DFT results

Calculations on the Sn_Si-C_i associate in elemental silicon (charge -1, spin 1/2, about Cs symmetry, nucleus: Si with 4 Si at 2.35 to 2.36 Å, 4.17 Å from the atom with the most spin) with HSE (remark: probably depends on the cell's size; the isotropic part lacks core polarization) yield an isotropic hyperfine interaction with the ²⁹Si nucleus of -21.7 MHz and an axial spin-dipolar term b of the ²⁹Si A-tensor (A∥ = a_iso + 2b) of -0.23 MHz. Calculations on the point defect Cr_Si in 4H-carborundum (4H polytype, charge -1, spin 3/2, on the quasi-cubic site of Si, about Cs symmetry, nucleus: Si with 4 C at 1.85 to 1.89 Å, 3.08 Å from the atom with the most spin, mean of 4 alike) with r²SCAN on HSE06 geometries (remark: the isotropic part lacks core polarization) yield an isotropic hyperfine interaction with the ²⁹Si nucleus of -17.7 MHz and an axial spin-dipolar term b of the ²⁹Si A-tensor (A∥ = a_iso + 2b) of -0.76 MHz. Calculations on the P_Ge-V_Si associate in zinc-blende SiGe (an ordered alloy, charge -2, spin 1/2, about Cs symmetry, nucleus: Si with 4 Ge at 2.40 to 2.42 Å, 6.32 Å from the atom with the most spin, mean of 2 alike) with PBEsol on HSE06 geometries (remark: the isotropic part lacks core polarization) yield an isotropic hyperfine interaction with the ²⁹Si nucleus of -10.9 MHz and an axial spin-dipolar term b of the ²⁹Si A-tensor (A∥ = a_iso + 2b) of -1.98 MHz. With HSE, we obtain for the B_Si-B_Si associate in β-trisilicon tetranitride (charge -1, spin 1/2, about Cs symmetry, nucleus: Si with 4 N at 1.73 to 1.81 Å, 1.81 Å from the atom with the most spin) (remark: the isotropic part lacks core polarization) an isotropic hyperfine interaction with the ²⁹Si nucleus of 34.5 MHz and an axial spin-dipolar term b of the ²⁹Si A-tensor (A∥ = a_iso + 2b) of -0.62 MHz. Calculations on the C_Si-Ga_Si associate in alpha-quartz silicon(IV) oxide (charge 0, spin 1/2, about C1 symmetry, nucleus: Si with 4 O at 1.60 to 1.66 Å, 1.66 Å from the atom with the most spin) with DD-PBE0 on HSE06 geometries (remark: the isotropic part lacks core polarization) yield an isotropic hyperfine interaction with the ²⁹Si nucleus of 41.8 MHz and an axial spin-dipolar term b of the ²⁹Si A-tensor (A∥ = a_iso + 2b) of -0.77 MHz. With HSE, we obtain for the point defect Fe_Si in sinoite (disilicon dinitride oxide) (charge 0, spin 2, about C1 symmetry, nucleus: Si with 1 O at 1.62 Å and 3 N at 1.70 to 1.73 Å, 3.11 Å from the atom with the most spin) (remark: the isotropic part lacks core polarization) an isotropic hyperfine interaction with the ²⁹Si nucleus of -4.66 MHz and an axial spin-dipolar term b of the ²⁹Si A-tensor (A∥ = a_iso + 2b) of -0.72 MHz.